DFT results

Hf3Sc3Ru4Ga2 (I4/mmm) | rev-vdW-DF2 (remark: doubtful: it includes the strain energy of another functional's geometry) | mixing energy relative to Sc3Ru2Ga and Hf3Ru2Ga in the P4/mmm structure -49.84 meV per atom